When monoclinic GaN$_6$Sc$_5$ in P2/m, monoclinic is calculated with PBEsol, the elastic Debye temperature is 813.4 K. When orthorhombic Mg$_2$GeO$_4$ (magnesium orthogermanate) in Cmc2$_1$, orthorhombic (under 5 GPa pressure) is calculated with r2SCAN+D3(BJ), the calculated band gap is 4.6 eV. When Mg2GeO4 (spinel, Fd-3m) is measured, the optical gap is 5.1 eV (film, spectroscopic ellipsometry).